otherwise H-covered Si(111), gain peak (mostly the symmetric Si-H stretch of SiH3 bonded to Si) in the infrared difference spectrum (after less before, reacting groups only, field normal to the surface, 20 cm-1 line width) of the step Si2H6(g) → SiH3* + SiH3* (at two neighbouring top atoms (bare Si and bare Si)), 1.2 nm² cell | r²SCAN+rVV10 (remark: not checked against measurements; the product may have lower forms) | IR intensity gained per cell (single-line equivalent at equal height): 35 km/mol
α-cristobalite SiO2(101) with 4.9 single silanols per nm², gain peak (mostly the B-O stretch of O bonded to B and Hf) in the infrared difference spectrum (after less before, reacting groups only, field normal to the surface, 20 cm-1 line width) of the step B-O-H* + HfCl4 → B-O-HfCl3* + HCl (earlier: BCl3 binds at O-H and loses Cl as HCl, then H2O replaces the grafted group's Cl with OH, releasing HCl (twice)), 1.6 nm² cell | r²SCAN+rVV10 (remark: not checked against measurements; the product may have lower forms) | IR intensity gained per cell (single-line equivalent at equal height): 63 km/mol